| Formula | Symmetry | System | Method | Remark | a_iso(³⁵Cl) [MHz] | Anisotropic ³⁵Cl hyperfine parameter b (A∥ = a + 2b) [MHz] |
|---|---|---|---|---|---|---|
| sapphire (Al₂O₃) | - | complex of a C dopant on an O site and a Cl dopant on an O site, charge 0, spin 1/2, about C1 symmetry, nucleus: Cl with 4 Al at 2.15 to 2.28 Å, part of the defect, 2.62 Å from the atom with the most spin | HSE | the isotropic part lacks core polarization; in a test radical the isotropic part was over 25% off the all-electron value | 59.1 | 7.11 |
| β-Ga₂O₃ | C2/m | complex of a Cl dopant on an O site and a Li dopant on a Ga site, charge +1, spin 1, on the Ga site with 4 O at a mean 1.84 Å and the O site with 3 Ga at a mean 1.91 Å, about Cs symmetry, nucleus: Cl with 1 Li at 2.24 Å and 2 Ga at 2.35 Å, part of the defect, 3.01 Å from the atom with the most spin | PBEsol on HSE06 geometries | the isotropic part lacks core polarization; in a test radical the isotropic part was over 25% off the all-electron value | 0.87 | 2.55 |